Computed values

Task: estimate the r²SCAN+rVV10 result for CsRbCu2Se2 (space group Amm2).
Answer: computed band gap E$_{g}$ 1.7 eV

Q: What does DFT-r2SCAN give for Mn$_{4}$FeNi (space group P4/mmm)?
A: The maximum magnetic moment on an individual atom is 3.65 μ_B, the magnetic polarization J is 0.12 T, the magnitude of the spin polarisation of the Fermi-level density of states is 19 % and the energy by which FM order is favored over the best competing order is -158 meV per magnetic atom.

Task: estimate the r²SCAN+rVV10 result for LiBeCl$_{3}$ (space group C2/m).
Answer: magnetic moment per atom 0.0 μB/atom

Task: estimate the linear response in PBEsol result for PdCdSb (space group F-43m).
Answer: electron-phonon interaction constant λ 0.36